When a surface Zn atom (bonded to 3 O; 1.6 Å below the adsorbate-free surface's top heavy atom; one of 2 alike) beside intact adsorbed aniline on hydroxylated (0001) slab of wurtzite ZnO (bridging OH: 5.6 nm⁻²) (0.92 nm⁻² coverage) is calculated with r2SCAN+rVV10 (remark: the slab has an unscreened polarization field; a bond of the surface opens), the shortest bond length Zn-O is 1.89 Å and the longest bond length Zn-O is 1.92 Å.
We ran r2SCAN+rVV10 on a surface Zn atom (bonded to 3 O, and to N of the adsorbate; 1.5 Å below the adsorbate-free surface's top heavy atom) beside intact adsorbed HfCp(NMe2)3 on bare non-crystalline InGaZnO4 (0.86 nm⁻² coverage) (remark: one small patch, and a learned potential made the glass) and found that its shortest bond length Zn-O is 1.95 Å, its longest bond length Zn-O is 2.09 Å and its bond length Zn-N (to the adsorbate) is 2.06 Å.
When a Zn atom (in C2H7HfO3Zn; bonded to 2 O and C) of the adsorbed product of the step Hf-O-H* + ZnEt2 → Hf-O-ZnEt* + C2H6 (earlier: HfCl4 binds at O-H and loses Cl as HCl, then H2O replaces the grafted group's Cl with OH, releasing HCl (three times)) on α-cristobalite SiO2(101) with 4.9 single silanols per nm² (coverage 0.61 per nm²) is calculated with r2SCAN+rVV10 (remark: the product may have lower forms), the shortest bond length Zn-O is 1.86 Å, the longest bond length Zn-O is 2.27 Å, the bond length Zn-C is 1.92 Å and the height above the adsorbate-free surface's top heavy atom is 1.9 Å.